Simulation summary

When CsKAgSb (P21/m) (-2.4% biaxial strain in the (001) plane) is calculated with HSE (remark: without LO-TO splitting), the highest optical phonon frequency at Γ is 189 cm⁻¹.

We ran LDA on monoclinic ordered ZnS$_{0.25}$Se$_{0.25}$Te$_{0.5}$ (Cm) and found that its calculated minimum direct band gap is 0.204 eV.

We ran GGA-PBEsol on tetragonal RhCu$_{2}$In (P4/mmm) (+2.4% uniaxial strain along [001], other dimensions held) and found that its calculated bandgap is 0.0 eV.

We ran PET-OMAD-S (machine-learned potential) on rhombohedral RbBiTe$_{2}$ (R-3m) and found that its G$_{VRH}$ is 15.13 GPa, its Hill Young's modulus E$_{H}$ is 37.57 GPa, its C11 is 42.86 GPa, its C12 is 9.22 GPa, its C13 is 17.72 GPa and its C33 is 44.49 GPa.

We ran GGA-PBEsol on rhombohedral InScO$_{3}$ (R3c) and found that its static dielectric constant κ is 17.

When FrAu2CuSe2 (C2/m) (-2% uniaxial strain along [010]) is calculated with r²SCAN (remark: without LO-TO splitting), the highest optical phonon frequency at Γ is 300 cm⁻¹.

When Ca3MgAsSe2Cl (Immm) is calculated with MVS, the hole conductivity effective mass (directional harmonic mean) is 0.706 mₑ.

When SrCaAu2 (Fm-3m) is calculated with GGA-PBEsol, the C44 is 20.18 GPa, the direction-averaged ω$_{p}$ is 6.097 eV, the product of resistivity and electron mean free path, averaged over directions is 10.31 10⁻¹⁶ Ω m², the isotropic Poisson ratio (VRH) is 0.329, the longitudinal wave speed c$_{L}$ in a polycrystal is 2.958 km s⁻¹ and the shear sound speed (polycrystalline) is 1.493 km s⁻¹.

We ran GGA-PBEsol on wurtzite CdS (+1.5% shear strain between [0001] and [1-100]) and found that its calculated bandgap is 1.1 eV. Measurements on unstrained CdS (hexagonal, P63mc) find a band gap of 2.42 eV.

When monoclinic La$_{2}$CrMoO$_{8}$ (C2) (+3% uniaxial strain along [001]) is calculated with HSE (remark: doubtful), the strain energy E$_{s}$ is 2.753 meV/atom and the uniaxial stress (+ tensile, − compressive) is 2.404 GPa.

When rhombohedral ordered Si$_{0.25}$Ge$_{0.75}$ (R3m) (-1.5% biaxial strain in the (0001) plane) is calculated with rev-vdW-DF2, the V/N is 22 A^3/atom.

When monoclinic SnN$_{3}$Cl (P2$_{1}$/m) is calculated with r²SCAN, the calculated minimum direct band gap is 2.956 eV.

When cubic TiNbCr$_{4}$ (F-43m) is calculated with r²SCAN, the mass density is 7.154 g/cm^3, the avg. NN distance r$_{NN}$ is 2.567 Å, the lattice parameter a is 6.867 Å and the ⟨d$_{NN}$⟩ (Nb site, 16-fold coordination) is 2.879 Å.

We ran EV93 on orthorhombic ordered In$_{0.4}$Al$_{0.6}$As$_{0.6}$P$_{0.4}$ (Imm2) and found that its effective mass of electrons is 0.19 mₑ.

We ran evGW@r2SCAN on wolframite-type ScTaO4 (P2/c) (-2% uniaxial strain along [010]) and found that its calculated minimum direct band gap is 6.826 eV.

When cubic Ba$_{3}$GeO$_{5}$ (P-43m) is calculated with r²SCAN, the lowest zone-centre optic mode frequency (negative when imaginary) is 46.74 cm⁻¹, the average electronic part of the relative permittivity is 3.428, the zero-frequency electronic refractive index (directional average) is 1.851 and the birefringence (n$_{e}$ − n$_{o}$) is 0.000. In the lab, Ba3GeO5 (tetragonal) shows a refractive index of 1.91 (at 589 nm, greatest principal value).